Simulation summary

Calculations on zinc telluride (+1.5% uniaxial deformation along [111], cell otherwise fixed) with HSE yield a calculated bandgap energy of 2.13 eV. In the lab, unstrained ZnTe (zinc blende, F-43m) shows a band gap of 2.25 eV. With HISS, we obtain for Ag₂MnInO₄ [C2/m] a highest spin moment of any atom of 3.548 μ_B. With PET-OMat-S (machine-learned potential), we obtain for ordered In₀.₂₅Al₀.₇₅P₀.₅Sb₀.₅ [Cm] a mean atomic volume of 26.4 Å³/atom. Calculations on Cs₃Au₂I [Immm] (-3% [001] uniaxial strain) with r²SCAN (remark: without LO-TO splitting) yield an ω_max(Γ) of 83 cm^-1. With MACE-MPA-0 (machine-learned potential), we obtain for CrGeS2 [R-3m] (on the lattice of CrSnS2) a min. optical phonon freq. at Γ (imag. as negative) of -142.1 cm^-1. Calculations on AgYScAl [F4̄3m] with OFR2 yield an electronic density of states near the Fermi level (within about 0.2 eV) of 0.724 states/eV per atom and a Fermi velocity averaged over the Fermi surface of 3.120 10⁵ m/s. Calculations on Rb2Pb2S3 [C2/m] with HISS yield a mean atomic volume of 34.0 Å³/atom. With LAK, we obtain for scandium tantalate [I4₁/amd] a calculated bandgap energy of 4.66 eV. Calculations on PdPbF₆ [R3̄] (under biaxial strain of -1% in the (0001) plane) with HSE12s+SOC (remark: doubtful: it relaxed to a cell whose proportions differ from the given one's by over 8%) yield a mean atomic volume of 18.9 Å³/atom. With GGA-PBEsol, we obtain for MgZn₅Te₆ [P3m1] a reciprocal of the direction-averaged inverse hole effective mass of 0.248 mₑ, a modulus of rigidity (Hill average) of 20.28 GPa, a Young's modulus (Voigt–Reuss–Hill average) of 53.19 GPa, a single-crystal elastic constant C11 of 76.50 GPa and a single-crystal elastic constant C12 of 35.00 GPa. With r²SCAN, we obtain for ordered In₀.₈Al₀.₂Sb₀.₆As₀.₄ [Imm2] (constrained to the Ga₄AlSb₃As₂ lattice) (remark: without LO-TO splitting) an ω_max(Γ) of 389 cm^-1. Calculations on ordered Sn₀.₂₅Ge₀.₅Si₀.₂₅O₂ [C2/m] with GGA-PBEsol yield a calculated lowest direct bandgap of 1.853 eV. Calculations on ordered AuGaSe₁.₅Te₀.₅ [C2] with rev-vdW-DF2 yield an E_form of -0.26 eV/atom. Calculations on ordered CaZnS₁.₅Se₀.₅ [Pm] with r2SCAN+D4 yield an average ε∞ of 4.766 and an orientationally averaged refractive index in the long-wavelength limit of 2.183. With r²SCAN, we obtain for Cd4ZnS5 [R3m] a mean atomic volume of 24.2 Å³/atom. Calculations on NaKPdC2 [P3m1] with GGA-PBEsol yield an effective mass of electrons of 0.29 mₑ.